compound, space group, lab value, theory, E_form [eV atom⁻¹]
AlAuCaSi2, "I-4m2, no. 119", -, LAK, -0.29
LaAcCs2SeS3, "Pm, no. 6", -, SCAN+rVV10, -2.18
B1 magnesium selenide, -, "formation enthalpy = -272.3 kJ/mol (rocksalt, 298 K)", RPA@r2SCAN, -1.52
SnZn2TeSe3, "Cm, no. 8", -, hybrid DFT (HSE06), -0.58